First-principles data

ZrO₂ in the polar orthorhombic Pca2_1 structure with Y replacing 6.25% of the cations and O vacancies on 1.56% (compensating) and 3.12% (uncompensated) of the O sites, no applied stress, random alloy modelled by one Zr₃₀Y₂O₆₁ SQS, single-domain, axis convention: 1 the longest axis, 3 parallel to P on the fluorite-referenced branch
functional: DFT (r2SCAN)
remark: not checked against measurements
elastic constant C44: 78 GPa
elastic constant C55: 73 GPa
elastic constant C66: 103 GPa

orthorhombic Pca2₁ Hf₀.₅Zr₀.₅O₂, (111)-oriented film, ε = -1% (biaxial), one Hf₁₆Zr₁₆O₆₄ special quasirandom structure, monodomain, x1 along the long cell axis, x3 along P referenced to fluorite
functional: r2SCAN+rVV10
remark: not checked against measurements
elastic constant C44: 96 GPa
elastic constant C55: 101 GPa
elastic constant C66: 140 GPa

HfO₂ (Pca2₁) doped with Ce at 6.25% of the cation sublattice, (001)-oriented film, ε = -1% (biaxial), one Hf₃₀Ce₂O₆₄ special quasirandom structure, monodomain, x1 along the long cell axis, x3 along P referenced to fluorite
functional: DFT (PBEsol)
remark: not checked against measurements
elastic constant C44: 90 GPa
elastic constant C55: 92 GPa
elastic constant C66: 134 GPa

polar orthorhombic (Pca21) HfO₂ with Gd on 6.25% of the cation sites and compensating vacancies on 1.56% of the O sites, (001)-oriented film, ε = -1% (biaxial), one Hf₃₀Gd₂O₆₃ special quasirandom structure, monodomain, x1 along the long cell axis, x3 along P referenced to fluorite
functional: DFT (r2SCAN)
remark: not checked against measurements
elastic constant C44: 92 GPa
elastic constant C55: 87 GPa
elastic constant C66: 128 GPa

polar orthorhombic (Pca21) Hf₀.₅Zr₀.₅O₂ with Mg on 6.25% of the cation sites and compensating vacancies on 3.12% of the O sites, (001)-oriented film, ε = -2% (biaxial), one Hf₁₅Zr₁₅Mg₂O₆₂ special quasirandom structure, monodomain, x1 along the long cell axis, x3 along P referenced to fluorite
functional: r2SCAN+rVV10
remark: not checked against measurements
elastic constant C44: 74 GPa
elastic constant C55: 84 GPa
elastic constant C66: 115 GPa

polar orthorhombic (Pca21) ZrO₂ with Mg on 6.25% of the cation sites and compensating vacancies on 3.12% of the O sites, (001)-oriented film, ε = 0% (biaxial), one Zr₃₀Mg₂O₆₂ special quasirandom structure, monodomain, x1 along the long cell axis, x3 along P referenced to fluorite
functional: DFT (PBEsol)
remark: not checked against measurements
elastic constant C44: 56 GPa
elastic constant C55: 61 GPa
elastic constant C66: 85 GPa

ZrO₂ (Pca2₁) doped with Ce at 12.5% of the cation sublattice, no applied stress, random alloy modelled by one Zr₂₈Ce₄O₆₄ SQS, single-domain, axis convention: 1 the longest axis, 3 parallel to P on the fluorite-referenced branch
functional: DFT (r2SCAN)
remark: not checked against measurements
elastic constant C44: 79 GPa
elastic constant C55: 72 GPa
elastic constant C66: 105 GPa

polar orthorhombic (Pca21) Hf0.5Zr0.5O2 with Gd on 6.25% of the cation sites and compensating vacancies on 1.56% of the O sites, (111) film at -3% biaxial strain, one quasi-random Hf15Zr15Gd2O63 cell, single domain, axis 1 the long one and 3 along the polarization as counted from fluorite
functional: DFT (r2SCAN)
remark: not checked against measurements
elastic constant C44: 83 GPa
elastic constant C55: 75 GPa
elastic constant C66: 115 GPa

polar orthorhombic (Pca21) ZrO₂ with Ga on 6.25% of the cation sites and compensating vacancies on 1.56% of the O sites, (001)-oriented film, ε = +3% (biaxial), one Zr₃₀Ga₂O₆₃ special quasirandom structure, monodomain, x1 along the long cell axis, x3 along P referenced to fluorite
functional: DFT (PBEsol)
remark: not checked against measurements; the polar phase is strongly distorted
elastic constant C44: 64 GPa
elastic constant C55: 18 GPa
elastic constant C66: 60 GPa

polar orthorhombic (Pca21) Hf0.5Zr0.5O2 with Be on 3.12% of the cation sites and compensating vacancies on 1.56% of the O sites, (001) film at 0% biaxial strain, one quasi-random Zr16Hf15BeO63 cell, single domain, axis 1 the long one and 3 along the polarization as counted from fluorite
functional: r2SCAN+rVV10
remark: not checked against measurements
elastic constant C44: 87 GPa
elastic constant C55: 81 GPa
elastic constant C66: 117 GPa

Gd,Ge-codoped polar orthorhombic (Pca2_1) Hf₀.₅Zr₀.₅O₂ with Gd on 12.5% and Ge on 6.25% of the cation sites and compensating vacancies on 3.12% of the O sites, no applied stress, random alloy modelled by one Hf₁₃Zr₁₃Gd₄Ge₂O₆₂ SQS, single-domain, axis convention: 1 the longest axis, 3 parallel to P on the fluorite-referenced branch
functional: DFT (r2SCAN)
remark: not checked against measurements
elastic constant C44: 62 GPa
elastic constant C55: 54 GPa
elastic constant C66: 87 GPa

polar orthorhombic (Pca21) ZrO2 with Y on 6.25% of the cation sites and compensating vacancies on 1.56% of the O sites, (001) film at -1% biaxial strain, one quasi-random Zr30Y2O63 cell, single domain, axis 1 the long one and 3 along the polarization as counted from fluorite
functional: DFT (LDA)
remark: not checked against measurements
elastic constant C44: 81 GPa
elastic constant C55: 83 GPa
elastic constant C66: 121 GPa

HfO₂:Zr in the polar orthorhombic phase at 75% cation substitution, the dopants filling adjacent (010) cation planes in turn, stress-free Zr₂₄Hf₈O₆₄ cell, monodomain, 1 = long axis, 3 = polarization direction with fluorite as the nonpolar reference
functional: hybrid DFT (HSE06)
remark: not checked against measurements
elastic constant C44: 92 GPa
elastic constant C55: 86 GPa
elastic constant C66: 126 GPa

polar orthorhombic ZrO₂ (No. 29) with 3.12% of the anions replaced by N and 1.56% of the O sites vacant to balance charge, stress-free Zr₃₂O₆₁N₂ cell, monodomain, 1 = long axis, 3 = polarization direction with fluorite as the nonpolar reference
functional: DFT (r2SCAN)
remark: not checked against measurements
elastic constant C44: 81 GPa
elastic constant C55: 79 GPa
elastic constant C66: 112 GPa

Ta,N-codoped polar orthorhombic Hf₀.₅Zr₀.₅O₂ (Pca2₁) with Ta on 3.12% of cation sites and N on 1.56% of anion sites, no applied stress, random alloy modelled by one Zr₁₆Hf₁₅TaO₆₃N SQS, single-domain, axis convention: 1 the longest axis, 3 parallel to P on the fluorite-referenced branch
functional: r2SCAN+rVV10
remark: not checked against measurements
elastic constant C44: 93 GPa
elastic constant C55: 94 GPa
elastic constant C66: 133 GPa

polar orthorhombic (Pca21) HfO₂ with Sr on 3.12% of the cation sites and compensating vacancies on 1.56% of the O sites, (001)-oriented film, ε = +1% (biaxial), one Hf₃₁SrO₆₃ special quasirandom structure, monodomain, x1 along the long cell axis, x3 along P referenced to fluorite
functional: r2SCAN+rVV10
remark: not checked against measurements
elastic constant C44: 92 GPa
elastic constant C55: 82 GPa
elastic constant C66: 117 GPa